First-principles data

LaLu5N6 (C2/m, #12) by DFT (r2SCAN) => mean distance from Lu to its 6 nearest neighbours 2.403 Å
Lu3ScCS3 (Amm2, #38) by DFT (r2SCAN) => mean distance from Lu to its 6 nearest neighbours 2.639 Å
Y3LuAs2SbBi (Pm, #6) by DFT (r2SCAN) => mean distance from Lu to its 6 nearest neighbours 2.984 Å, mean distance from Y to its 6 nearest neighbours 3.015 Å
Lu5ScHf2N8 (Immm, #71) by DFT (r2SCAN) => mean distance from Lu to its 6 nearest neighbours 2.338 Å
YLuGe2O7 (C2, #5) by DFT (r2SCAN) => mean distance from Lu to its 6 nearest neighbours 2.223 Å, mean distance from Y to its 6 nearest neighbours 2.287 Å